{"formula": "ordered RbTe₀.₅Se₀.₅S₂", "sg": "P1", "xc": "MGGAC", "remark": "doubtful", "reciprocal of the direction-averaged inverse hole effective mass [mₑ]": 2.243}
{"formula": "MgZn4Se5", "sg": "I-4", "xc": "r²SCAN", "reciprocal of the direction-averaged inverse hole effective mass [mₑ]": 0.332}